DFT results

## triclinic BiPO₂F₆ (P1̄, no. 2), constrained to the SbPO₂F₆ lattice
HSE06+D3(BJ) results
remark: without LO-TO splitting
maximum zone-center phonon frequency (no LO-TO splitting): 1218 cm⁻¹